Task: estimate the r2SCAN ΔSCF on r2SCAN+rVV10 geometries result for a surface Ru atom (bonded to H and 9 Ru; level with the adsorbate-free surface's top heavy atom) beside reacted Hf(MeCp)2Me(OMe) (split into C13H17HfO (on Ru) and CH3 (on Ru)) on bare Ru(0001) (coverage 0.63 per nm²) (remark: its lab check passed, but had no case like this; other products may be lower).
Answer: Ru 3d5/2 binding energy (referenced to the Fermi level, calibrated to one measured line) 279.67 eV, Ru 3d5/2 CLS relative to the substrate component -0.33 eV, initial-state contribution to the substrate-referenced ruthenium 3d5/2 binding-energy shift -0.27 eV and final-state (screening) contribution to the Ru 3d5/2 binding energy shift from the substrate line -0.06 eV

Task: estimate the r2SCAN+rVV10 result for MeSH adsorbed on α-quartz SiO2(0001) with 9.7 geminal silanols per nm² (coverage 0.70 per nm², intact) (remark: this method missed its lab check).
Answer: E<sub>ad</sub> (negative values indicate attraction to the surface) -0.38 eV

Q: What does DFT-r2SCAN give for an O atom (bonded to 2 Ga and 2 Zn; to 1 In, 2 Ga and 2 Zn without the defect; 2.69 Å from the defect) at an O vacancy holding one H (charge -1; as H on metal; the missing O was bonded to 1 In and 3 Ga; nearest metals Ga at 2.0 Å, Ga at 2.2 Å, Ga at 2.5 Å, In at 2.5 Å and In at 2.9 Å) in amorphous form of InGaZnO<sub>4</sub> (remark: such values missed their lab check; a learned potential made the glass; metals trap two of the electrons, and in HSE06 such forms are almost never as stable as charge +1)?
A: The ¹⁷O quadrupolar coupling constant C_Q is -2.27 MHz and the electric-field-gradient (EFG) asymmetry η is 0.32.

Q: What does RPBE give for Cl substituting for Rh at the Σ3 (111)[1-10] symmetric tilt grain boundary in CsCl-type RhAl (one solute atom per 0.61 nm²) (remark: not checked against measurements)?
A: The segregation energy at the most stable site, relative to a substitutional site in bulk RhAl (negative = favorable segregation) is -1.95 eV.

Task: estimate the DFT-HSE06 result for a N interstitial (N<sub>i</sub>) in GaAs (gallium monoarsenide) (charge 0, spin 1/2, about C2v symmetry, nucleus: Ga with 4 As at 2.43 to 2.45 Å, 5.8 Å from the atom with the most spin, mean of 4 alike) (remark: the isotropic part lacks core polarization).
Answer: A<sub>iso</sub>(⁶⁹Ga) 21.4 MHz and dipolar hyperfine coupling T(⁶⁹Ga) (A∥ = A<sub>iso</sub> + 2T) 2.53 MHz

Q: What does r2SCAN+rVV10 give for a Ru adatom on W(110) (before reaction with the surface) (remark: this method missed its lab check)?
A: The atomic binding energy to the surface, referenced to the atom in vacuum (positive if bound) is 6.60 eV.

Task: estimate the harmonic transition-state theory on rev-vdW-DF2 result for AlH<sub>3</sub>Cl(a) → AlH<sub>3</sub>(a) + Cl(a) on the Mo(110) facet (remark: this method missed its lab check on barriers; a bond is so stretched that an adsorbate may be little more than its pieces).
Answer: log10 of the forward rate constant in s⁻¹ at 200 °C 9.4, log10 of the forward rate constant in s⁻¹ at 300 °C 9.9 and log10 of the forward rate constant in s⁻¹ at 400 °C 10.2

Task: estimate the r2SCAN+rVV10 result for CoCp(CO)2 adsorbed on fluorinated monoclinic HfO2(-111), with 18.3 F per nm² (intact molecule, surface coverage 0.76 nm^-2) (remark: not checked against measurements; the surface is metastable, as it has a lower form; a bond of the surface opens).
Answer: E<sub>ad</sub> (negative values indicate attraction to the surface) -0.95 eV

Q: What does DFT-PBEsol give for [1-210] symmetric tilt grain boundary with (10-14) boundary plane in hcp Re (remark: the same calculation in r2SCAN missed its lab check)?
A: The interfacial energy of the grain boundary is 1.498 J m-2.

Task: estimate the r2SCAN+rVV10 result for the band of the bend of OH bonded to two Al (the highest in wavenumber of 3 such; 4 modes per cell) at the reacting site after the step O-H* + MoF6 → O-MoF5* + HF on hydroxyl-terminated α-Al<sub>2</sub>O<sub>3</sub>(0001) (15.3 μ-OH/nm²) (supercell cross-section 1.4 nm²) (remark: not checked against measurements; the product may have lower forms).
Answer: per-cell infrared absorption intensity for light polarized normal to the surface 35 km/mol

Q: What does DFT-HSE06 give for Mo_S in free-standing monolayer Janus 2H-MoSSe (remark: such sites, shapes and spins missed their lab check)?
A: The total magnetic moment (spin only) in charge state +1 is 1 μB, the total magnetic moment (spin only) in charge state 0 is 2 μB and the total magnetic moment (spin only) in charge state -1 is 3 μB.

Task: estimate the rev-vdW-DF2//r2SCAN+rVV10 result for the reaction 1/2 Br2(g) → Br(surface) on initially bare Si0.5Ge0.5(100), with buckled dimers (p(2×2)), after adsorbing 6.5 Br per nm² (1.23 nm^2 surface supercell) (remark: r2SCAN+rVV10 missed its lab check on metals; one random arrangement of the alloy).
Answer: average reaction energy from zero to this coverage -1.94 eV and mean reaction energy between 4.9 nm⁻² and this coverage -1.87 eV

Q: What does DFT-r2SCAN give for a H interstitial (H<sub>i</sub>) in TaN (tantalum(III) nitride) in P-62m (lowest-energy site, H coordinated by 4 Ta and 6 N)?
A: The minimum H-Ta distance is 1.94 Å, the minimum H-N distance is 2.31 Å and the H offset from the nearest ideal Ta position is 1.90 Å.

Q: What does HSE06 on r2SCAN geometries give for an O atom (bonded to 2 Ga and 1 Zn; 3.85 Å from the defect) at interstitial H (charge -1; as H on metal; nearest metals In at 1.9 Å, In at 2.0 Å, Ga at 2.6 Å, Ga at 3.1 Å and In at 3.1 Å) in amorphous In-Ga-Zn oxide (In:Ga:Zn = 2:2:1) (remark: such values missed their lab check; a learned potential made the glass; usually not the lowest form at this charge)?
A: The ¹⁷O quadrupolar coupling constant C_Q is 5.78 MHz.

Q: What does r2SCAN+rVV10 give for perovskite SrTiO<sub>3</sub> with 1 Sr replaced by Ba in a supercell of 4 formula units (epitaxial (001) film, -1% in-plane biaxial strain, P4mm symmetry, axes a<sub>pc</sub> ≤ b<sub>pc</sub>) (remark: this method missed its lab check; for one orientation of the dopants; the cell is polar, so this may be a frozen ferroelectric's response; r2SCAN+rVV10 missed a lab check of how strain shifts anatase's soft mode; omits the quantum motion that keeps real SrTiO3 non-polar)?
A: The polar soft-mode frequency ω<sub>SM</sub> along a is 72 cm-1, the soft-mode frequency along the b axis is 72 cm-1, the wavenumber of the soft transverse optical phonon polarised along c is 132 cm-1, the fractional soft-mode contribution to ε<sub>ion</sub> along a is 0.17, the ratio of the soft-mode dielectric strength to the ionic permittivity along b is 0.17 and the relative contribution of the soft mode to the lattice dielectric constant along c is 0.12.

Task: estimate the B3LYP-D4/C-PCM with no outer waters result for the aqueous species Ga(NH<sub>3</sub>)<sub>2</sub>(H<sub>2</sub>O)<sub>4</sub>³⁺ (octahedral, S = 0).
Answer: Ga–NH3 bond length 2.025 Å, d<sub>min</sub>(Ga–OH2) 2.038 Å and length of the longest gallium–water bond 2.051 Å